beta-Si3N4 (P63/m), As_N, N(6h), q = -2, As displaced off the lattice site, no phonon–free-carrier scattering, orientationally averaged; HSE06 (partly with r²SCAN force constants) + T-matrix and Boltzmann transport (remark: the same calculation in r2SCAN missed its lab check on dopants that give free carriers; the defect's scattering is probably a little low; may not be converged in the phonon mesh; this method makes the pure crystal's conductivity far too high; a defect's relative effect may be much too large); defect density required to reduce the lattice thermal conductivity by 10% at room temperature: 2.3e+18 cm⁻³; defect density required to reduce the lattice thermal conductivity by 50% at room temperature: 3e+19 cm⁻³
3C-SiC (F-43m), Cu_Si, -1 charge state with 2 unpaired e⁻, excluding scattering by free carriers; PBEsol (partly with r²SCAN force constants) + T-matrix and Boltzmann transport (remark: the same calculation in r2SCAN missed its lab check on dopants that give free carriers; the defect's scattering is probably a little low; leaves out scattering by the defect's spin or reorientation; may not be converged in the phonon mesh; rough, as its electronic state depends on the k-points; sensitive to a small gap between the defect's levels); defect density required to reduce the lattice thermal conductivity by 10% at room temperature: 7.5e+17 cm⁻³; defect density required to reduce the lattice thermal conductivity by 50% at room temperature: 1.6e+19 cm⁻³
C (Fd-3m), interstitial Fe, charge +2, no free-carrier scattering; PBEsol (partly with r²SCAN force constants) + T-matrix and Boltzmann transport (remark: the same calculation in r2SCAN missed its lab check on dopants that give free carriers; from a small supercell, whose images affect the defect strongly); defect density required to reduce the lattice thermal conductivity by 10% at room temperature: 7.7e+17 cm⁻³; defect density required to reduce the lattice thermal conductivity by 50% at room temperature: 9.8e+18 cm⁻³
c-BP, H_P, defect charge +2, H in a relaxed off-site position, scattering by free carriers excluded; r²SCAN + T-matrix and Boltzmann transport (remark: this method missed its lab check on dopants that give free carriers); defect density required to reduce the lattice thermal conductivity by 10% at room temperature: 2.2e+18 cm⁻³; defect density required to reduce the lattice thermal conductivity by 50% at room temperature: 2.9e+19 cm⁻³
β-Ga2O3, Mn_Ga, Ga(oct) site, neutral, 4 unpaired electrons, mean over directions; PBEsol (partly with r²SCAN force constants) + T-matrix and Boltzmann transport (remark: the same calculation in r2SCAN missed its lab check; leaves out scattering by the defect's spin or reorientation); defect density required to reduce the lattice thermal conductivity by 10% at room temperature: 2.3e+20 cm⁻³
ZnInGaO4 (R3m), W on In's site, ordered model, charge +3, no free-carrier scattering, averaged over directions; r²SCAN + T-matrix and Boltzmann transport (remark: this method missed its lab check on dopants that give free carriers; the defect's scattering is probably a little low; the change in the bonds probably reaches beyond the atoms calculated; the real, disordered material conducts heat much less well); defect density required to reduce the lattice thermal conductivity by 50% at room temperature: 2.4e+20 cm⁻³
diamond cubic Si (Fd-3m), Cu_i, neutral charge state with 1 unpaired electron; HSE06 (partly with r²SCAN force constants) + T-matrix and Boltzmann transport (remark: the same calculation in r2SCAN missed its lab check; leaves out scattering by the defect's spin or reorientation); defect density required to reduce the lattice thermal conductivity by 10% at room temperature: 3.8e+18 cm⁻³; defect density required to reduce the lattice thermal conductivity by 50% at room temperature: 9.2e+19 cm⁻³
wurtzite AlN (P63mc), interstitial Cr, charge +3, 3 unpaired electrons, no free-carrier scattering, averaged over directions; PBEsol (partly with r²SCAN force constants) + T-matrix and Boltzmann transport (remark: the same calculation in r2SCAN missed its lab check on dopants that give free carriers; the defect's scattering is probably a little low; leaves out scattering by the defect's spin or reorientation); defect density required to reduce the lattice thermal conductivity by 10% at room temperature: 4.3e+18 cm⁻³; defect density required to reduce the lattice thermal conductivity by 50% at room temperature: 5.7e+19 cm⁻³